isolated slab with 6 metal-atom layers built from bulk P42/nmc ZrO2 in the (001) orientation, Miller indices referred to a 3.6 × 3.6 × 5.2 Å cell, 1 HCl adsorbed per 26 Å² surface cell on each side by HSE06 on r2SCAN+rVV10 geometries (remark: not checked against measurements; the film left that phase as it relaxed, and what it became depends on the search; sensitive to the arrangement of H) => magnitude of the difference between its faces' vacuum levels 0.00 eV
InGaZnO4 (amorphous, quench rate = 3 K/ps), Ga atom (bonded to 5 O at 1.89 to 1.99 Å), non-defective cell, melt-quench realization 4 by LAK on r2SCAN geometries (remark: such values missed their lab check; a learned potential made the glass) => quadrupole coupling C_Q of ⁷¹Ga 14.9 MHz
gas-phase DEA pathway of Ir(CO)(NH3) with Ir(CO)⁻ as the ionic fragment and NH3 as the neutral fragment by PBE0-D3(BJ)//ωB97X-D3(BJ) (remark: not checked against measurements; includes a large, rough spin-orbit shift) => thermochemical threshold energy at 0 K 0.61 eV
CrB-type ZrNi, after r2SCAN structural relaxation, unit cell with a < c < b by HSE (remark: the lattice has imaginary phonons at 295 K in one or more functionals) => mean Fermi velocity 5.31 ×10⁵ m/s
Ta (Im-3m), Cu on Ta's site at the 1/2⟨111⟩ screw dislocation, Burgers vector 1/2⟨111⟩, line along ⟨111⟩, one defect per 8.5 Å of line by RPBE on PBEsol geometries (remark: the same calculation in r2SCAN missed its lab check) => binding energy to the dislocation (positive if they attract) 0.25 eV
rutile SnO2(110) fluorinated to a coverage of 9.3 F atoms/nm², reaction Sn(CH3)3* + F* + Al(CH3)3(g) → Sn(CH3)4* + AlF(CH3)2(g) at a top Sn atom (originally bonded to 5 O and 1 F), surface unit cell of 1.29 nm² by HSE06-D3(BJ)//r2SCAN+rVV10 (remark: not checked against measurements; a state may be metastable; sensitive to the slab's thickness; the last uptake includes an O atom's return to its site) => reaction energy of the ligand's uptake 0.55 eV
one He atom on unsupported defective graphene (single C vacancy), transition-state structure for through-plane transport by r2SCAN+rVV10 => distance from the sheet's mid-plane 0.03 Å, lateral distance from the defect's centre 0.67 Å, Bader charge of He -0.05 e, shortest distance from the guest He to the sheet's C 1.14 Å, widening of the opening (mean in-plane move of the nearest atoms away from the guest) 0.18 Å, largest displacement of an atom of the sheet 0.51 Å
ionizing collision of an electron with a free InH2Cl molecule producing InHCl + H⁺ + 2e by ωB97M-V//ωB97X-D3(BJ) (remark: not checked against measurements) => thermochemical threshold energy at 0 K 16.41 eV
cubic cuprous oxide (Pn-3m), hydrogen replacing oxygen by r²SCAN => Bader charge of the H atom (defect charge +1) -0.36 e, Bader charge of the H atom (defect charge 0) -0.31 e, Bader charge of the H atom (defect charge -1) -0.38 e
bare (0001) surface of β-Si3N4, etch step CH3F(g) → CH3 (on 1 N) + F (on 1 Si) (CH3F breaking its C-F bond), 1.50 nm² supercell by HSE06-D3(BJ)//r2SCAN+rVV10 (remark: the surface is metastable, as it has a lower form) => calculated gap of the thin slab with its surface states (before the step) 3.77 eV, highest occupied level of the slab (before the step, relative to vacuum) -6.76 eV, lowest unoccupied level of the slab (before the step, relative to vacuum) -2.99 eV, calculated gap of the thin slab with its surface states (at the transition state) 1.62 eV, calculated gap of the thin slab with its surface states (with the products adsorbed) 3.59 eV
clean CoSi2(111) with the surface stacking sequence Si/Co/Si, Cl atom (bonded to Si and Co of the surface) of reacted SiHCl3 (split into Cl2Si (on Co and Si), H (on Si) and Cl (on Co and Si)), adsorption density 0.91 nm⁻² by r2SCAN on r2SCAN+rVV10 geometries (remark: other products may be lower) => Bader charge of Cl (ground state) -0.66 e, Bader charge of Cl (with the core hole, counting its charge) -0.09 e, adsorbate's gain of Bader electrons with the core hole (which overstates the charge transfer) 0.48
bare Mo(110), C atom (in C8H13Pt; bonded to H, 2 C and Pt, and to Mo of the surface) of the adsorbed product of the step Pt(MeCp)Me3 → Pt(MeCp)Me2* + Me*, coverage 0.89 per nm² by PBEsol ΔSCF on r2SCAN+rVV10 geometries (remark: its lab check passed, but had no case like this; the product may have lower forms) => core-level C 1s binding energy (from the Fermi level, calibrated to one measured line) 284.52 eV
amorphous In-Zn-O with In:Zn = 1:3, Zn atom (bonded to 5 O; 3.75 Å from the defect) at an O vacancy (charge +2; the missing O was bonded to 3 In and 1 Zn; nearest metals Zn at 1.7 Å, In at 2.6 Å, In at 2.7 Å, In at 2.8 Å and Zn at 3.2 Å) by HSE06 on r2SCAN geometries (remark: such values missed their lab check; a learned potential made the glass; includes a lasting rearrangement of the glass) => quadrupole coupling C_Q of ⁶⁷Zn 20.3 MHz
aqueous-phase reaction of In(OH)2(OInF(OH)(H2O))(H2O) with HF to give InF2(OH)(H2O) and In(OH)3(H2O), 1 M in pure H2O, no dissociation, no explicit solvent waters by r2SCAN-D4/SMD//B3LYP-D4 (remark: checked against only a few measurements; the continuum hydrates HF too weakly) => Gibbs energy of reaction at 25 °C 3.9 kJ/mol
intralayer Ti interstitial in free-standing monolayer 2H-MoS2 by r2SCAN+rVV10 => most stable charge with Fermi level in mid gap 0.00 e
scandium substituting for aluminum at the 180-degree domain wall on (10-10) in wurtzite AlN, motion of a zigzag IDB* constrained to be planar, biaxial basal strain Δa/a = +4%, one defect (q = 0) in each 94 Å² of wall by r2SCAN on r2SCAN+rVV10 geometries (remark: not checked against measurements) => barrier for the wall to step through the defect (easier direction) 1.913 eV, barrier for the wall to step through the defect (harder direction) 2.091 eV, highest overall climb for the wall to pass the defect (easier direction) 2.198 eV, highest overall climb for the wall to pass the defect (harder direction) 2.204 eV, barrier for the same area of wall without the defect 2.039 eV